DFT results

Cu-doped ZnSe (F-43m, 6.25% of Zn sites substituted, 1.4×10²¹ cm⁻³), without spin-orbit coupling, periodic arrangement of neutral dopant atoms, undoped bulk r2SCAN cell dimensions by HSE06 on r²SCAN geometries (remark: not checked against measurements) → mean energy of the lowest minority-spin Cu d level in the valence band (above the valence band edge) -0.470 eV, bottom of the lowest minority-spin Cu d level in the valence band (above the valence band edge) -0.470 eV, top of the lowest minority-spin Cu d level in the valence band (above the valence band edge) -0.470 eV, filling of the lowest minority-spin Cu d level in the valence band 100 %, share on Cu of the lowest minority-spin Cu d level in the valence band 41 %